First-principles data

## CoNb$_4$S$_8$ [No. 194]
r²SCAN results
rms displacement at 298 K (Co, c): 0.074 Å
rms displacement at 298 K (Co, perpendicular to c): 0.085 Å
rms displacement at 298 K (Nb, c): 0.070 Å
rms displacement at 298 K (Nb, perpendicular to c): 0.061 Å
rms displacement at 298 K (S, c): 0.073 Å
rms displacement at 298 K (S, perpendicular to c): 0.072 Å

## MnP-type CoAs
r²SCAN results
rms displacement at 298 K (Co, a): 0.063 Å
rms displacement at 298 K (Co, b): 0.077 Å
rms displacement at 298 K (Co, c): 0.073 Å
rms displacement at 298 K (As, a): 0.068 Å
rms displacement at 298 K (As, b): 0.063 Å
rms displacement at 298 K (As, c): 0.064 Å

## LaOBr [No. 129]
r²SCAN results
rms displacement at 298 K (La, c): 0.106 Å
rms displacement at 298 K (La, perpendicular to c): 0.074 Å
rms displacement at 298 K (O, c): 0.116 Å
rms displacement at 298 K (O, perpendicular to c): 0.081 Å
rms displacement at 298 K (Br, c): 0.118 Å
rms displacement at 298 K (Br, perpendicular to c): 0.112 Å

## CuIn$_4$SnS$_8$ [No. 160]
r²SCAN results
rms displacement at 298 K (Cu, c): 0.151 Å
rms displacement at 298 K (Cu, perpendicular to c): 0.128 Å
rms displacement at 298 K (In, c): 0.114 Å
rms displacement at 298 K (In, perpendicular to c): 0.103 Å
rms displacement at 298 K (Sn, c): 0.090 Å
rms displacement at 298 K (Sn, perpendicular to c): 0.114 Å

## ScNbO$_4$ [No. 30]
r²SCAN results
rms displacement at 298 K (Sc, a): 0.065 Å
rms displacement at 298 K (Sc, b): 0.068 Å
rms displacement at 298 K (Sc, c): 0.072 Å
rms displacement at 298 K (Nb, a): 0.058 Å
rms displacement at 298 K (Nb, b): 0.058 Å
rms displacement at 298 K (Nb, c): 0.063 Å

## MgZnSi$_2$As$_4$ [No. 82]
r²SCAN results
rms displacement at 298 K (Mg, c): 0.116 Å
rms displacement at 298 K (Mg, perpendicular to c): 0.106 Å
rms displacement at 298 K (Zn, c): 0.112 Å
rms displacement at 298 K (Zn, perpendicular to c): 0.108 Å
rms displacement at 298 K (Si, c): 0.085 Å
rms displacement at 298 K (Si, perpendicular to c): 0.087 Å

## beta-TiBr3 [P63/mcm]
r²SCAN+U+rVV10 results
rms displacement at 298 K (Ti, c): 0.117 Å
rms displacement at 298 K (Ti, perpendicular to c): 0.149 Å
rms displacement at 298 K (Br, c): 0.139 Å
rms displacement at 298 K (Br, perpendicular to c): 0.167 Å

## Rb$_2$Se$_2$ [No. 189]
r²SCAN+rVV10 results
rms displacement at 298 K (Rb, c): 0.180 Å
rms displacement at 298 K (Rb, perpendicular to c): 0.158 Å
rms displacement at 298 K (Se, c): 0.152 Å
rms displacement at 298 K (Se, perpendicular to c): 0.168 Å